crystal & space group & method & density of states within about 0.4 eV of the Fermi level [states/eV per atom] & largest spin moment on one atom [μB] \\
\hline
tetragonal Mn2AuGa & P4/mmm & DFT (PBE) & 0.590 & 3.408 \\